{"compound": "MgCdIn4O8", "space_group": "R3m", "system": "neutral O vacancy (next to 3 In and 1 Mg), 28-atom cell", "method": "DFT (r2SCAN)", "mean outward shift of the defect site's first shell of neighbours [Å]": 0.063, "largest shift of a host atom [Å]": 0.353}
{"compound": "NbFeNiGa", "space_group": "I-4m2", "method": "r²SCAN+rVV10", "density of states within about 0.4 eV of the Fermi level [states/eV per atom]": 0.586}
{"compound": "Pd3In2As", "space_group": "Cmc21", "system": "(1 0 0) slab, 17.4 Å film", "method": "DFT-PBEsol", "remark": "doubtful: the cells may differ in a second way, such as a distortion that only some of them made, so their differences needn't come from the stated change", "distance between the film's outermost nuclei [Å]": 15.45}
{"compound": "La3Mn2N5", "space_group": "Immm", "method": "PET-OMat-S (machine-learned potential)", "remark": "not the ground state", "lowest optical phonon at the zone centre (negative if imaginary) [cm⁻¹]": 86.15}
{"compound": "Au3Ag2In2", "space_group": "C2/m", "system": "(1 0 0) slab, 11.8 Å film", "method": "DFT-PBEsol", "mean distance to the nearest neighbour [Å]": 2.804, "distance between the film's outermost nuclei [Å]": 10.49, "shortest distance between two atoms [Å]": 2.789}
{"compound": "CoCu2", "space_group": "I4/mmm", "system": "(0 0 1) slab, 16.5 Å film", "method": "DFT (r2SCAN)", "net magnetic moment [μB per atom]": 0.57}
{"compound": "RuPtZnAl", "space_group": "F-43m", "system": "neutral aluminum vacancy, 32-atom cell", "method": "BEEF-vdW", "density of states within about 0.4 eV of the Fermi level [states/eV per atom]": 0.500}
{"compound": "Be2Zn3SSe4", "space_group": "Cm", "system": "(0 1 0) slab, 3.8 Å film", "method": "HISS", "electron affinity [eV]": 2.62}
{"compound": "NaBa2O6At", "space_group": "Fm-3m", "method": "hybrid DFT (HSE06)", "calculated band gap [eV]": 2.89}
{"compound": "GeTe", "space_group": "P3m1", "system": "2D sheet, 2 layers", "method": "rVV10", "remark": "doubtful", "ionization potential [eV]": 5.13}
{"compound": "La2In", "space_group": "Pnma", "method": "r²SCAN+SOC", "density of states within about 0.4 eV of the Fermi level [states/eV per atom]": 1.069}
{"compound": "CuSO3", "space_group": "C2/m", "system": "substitutional nitrogen on the oxygen site (2-fold site), 1 in 18", "method": "rVV10", "substitution energy [eV]": 3.68}
{"compound": "YFeIn5", "space_group": "P4/mmm", "method": "BEEF-vdW", "density of states within about 0.4 eV of the Fermi level [states/eV per atom]": 0.480, "largest spin moment on one atom [μB]": 2.046}
{"compound": "PrZnSbO", "space_group": "P4/nmm", "method": "DFT-PBEsol", "largest spin moment on one atom [μB]": 1.877}
{"compound": "MnCo3Ga2", "space_group": "Cmmm", "system": "neutral gallium on the manganese site, 24-atom cell", "method": "DFT (r2SCAN)", "density of states within about 0.4 eV of the Fermi level [states/eV per atom]": 0.629, "spin polarisation near the Fermi level [%]": 2.98, "net spin moment of the cell [μB]": 17.76, "largest spin moment on one atom [μB]": 3.399}
{"compound": "TiCoSi", "space_group": "P-62m", "system": "Bi substituting for Co, 1 in 9", "method": "hybrid DFT (HSE06)", "density of states within about 0.4 eV of the Fermi level [states/eV per atom]": 0.320}
{"compound": "BiSO3F", "space_group": "P21/m", "system": "(0 1 0) slab, 10.6 Å film", "method": "DFT-PBEsol", "ionization potential [eV]": 6.28}
{"compound": "BaSr3Se3Te", "space_group": "Pmmm", "method": "AM05", "remark": "doubtful: it includes the strain energy of another functional's geometry", "energy of mixing from Ba4Se3Te and Sr4Se3Te in the Pmmm structure [meV/atom]": 7.120}
{"compound": "B2NP", "space_group": "Pmn21", "system": "(1 0 0) slab, 4.3 Å film", "method": "DFT (r2SCAN)", "surface energy [J/m²]": 0.77}
{"compound": "CuNi2TeO6", "space_group": "R3", "system": "neutral nickel on the tellurium site, 40-atom cell", "method": "r²SCAN+rVV10", "remark": "doubtful: the cells may be in different spin or electronic states, so their differences needn't come from the stated change", "density of states within about 0.4 eV of the Fermi level [states/eV per atom]": 0.352, "spin polarisation near the Fermi level [%]": -68.52, "net spin moment of the cell [μB]": 5.997}
{"compound": "Zr4PtCu", "space_group": "P4/mmm", "system": "(1 1 0) slab, 4.6 Å film", "method": "DFT-PBEsol", "calculated band gap [eV]": 0.00}
{"compound": "FeCo7", "space_group": "P-6m2", "method": "PBEsol+DMFT", "largest lasting moment of a d shell in the paramagnet [μB]": 1.597, "largest instantaneous moment of a d shell [μB]": 2.322, "mass enhancement of the quasiparticles": 2.232}
{"compound": "Cs3RhF6", "space_group": "R-3", "method": "DFT (r2SCAN)", "lattice constant a [Å]": 6.833, "lattice constant c [Å]": 15.82}
{"compound": "Ta3Sn", "space_group": "Pm-3n", "system": "substitutional germanium on the tin site, 1 in 8", "method": "DFT (r2SCAN)", "density of states within about 0.4 eV of the Fermi level [states/eV per atom]": 0.905}
{"compound": "WO2", "space_group": "Fm-3m", "method": "DFT-PBEsol", "density of states within about 0.2 eV of the Fermi level [states/eV per atom]": 1.407, "mean Fermi velocity [10⁵ m/s]": 2.107}
{"compound": "La2YScO6", "space_group": "P-6m2", "method": "DFT-PBEsol", "mean electron effective mass [electron masses]": 0.53}
{"compound": "P2WO8", "system": "N substituting for P in a sheet, 1 in 6", "method": "DFT-PBEsol", "remark": "doubtful: the cell isn't fully relaxed", "ionization potential [eV]": 9.67}
{"compound": "ordered Si3.5Ge1.5C2", "space_group": "R3", "system": "neutral carbon vacancy (site 2 of 2), 42-atom cell, from the pure elements", "method": "hybrid DFT (HSE06)", "remark": "doubtful: it includes the strain energy of another functional's geometry", "formation energy [eV]": 2.15}
{"compound": "Zn4P6N12Se", "space_group": "I-43m", "method": "hybrid DFT (HSE06)", "lattice constant a [Å]": 8.235, "experiment": "a = 8.239 Å (cubic)"}
{"compound": "KPO2H2", "space_group": "C2/c", "system": "neutral hydrogen vacancy, 24-atom cell, from the pure elements", "method": "DFT-PBEsol", "formation energy [eV]": 1.46}
{"compound": "zircon LuVO4", "system": "substitutional tellurium on the vanadium site, 1 in 8", "method": "r²SCAN+rVV10", "net spin moment of the cell [μB]": 1, "largest spin moment on one atom [μB]": 0.161}
{"compound": "Y6PSe3S2", "space_group": "C2/m", "system": "neutral selenium on the sulfur site, 36-atom cell", "method": "rev-vdW-DF2", "density of states within about 0.4 eV of the Fermi level [states/eV per atom]": 0.384}